SiC (No. 186), fluorine on the carbon sublattice at the C core of a basal 90° Shockley partial, 4H polytype, Burgers vector 1/3⟨1-100⟩, line along ⟨11-20⟩, glide plane (0001), core structure: glide set, with the double-period reconstruction, one defect per 12.3 Å of line by r2SCAN meta-GGA => distance between fluorine and its closest atom in the bulk, charge +1 1.79 angstrom, net charge on the fluorine atom from Löwdin population analysis, for the bulk defect with total charge +1 -0.42 e
clean (100) surface of TiN, reaction MoF6 → MoF5* + F* at a full inhibitor layer of pyridine (bound by pyridine → C5H4N* + ½ H2; 4.5 per nm²), less one molecule per cell,, 10 Pa gas pressure, 1.78 nm² cell by transition-state theory on r²SCAN+rVV10 (remark: not checked against measurements; from a constrained structure, not a true saddle; its electronic state is in doubt; the adsorbed precursor is ionized, so this holds only at about one per cell; the rate leaves out the wait in a deeper state, so may be far too fast; the top may be a constrained point on the way into the layer; with estimated vibrations) => log10 of the site-normalised forward rate (s⁻¹) at 400 °C, reverse step neglected 4.1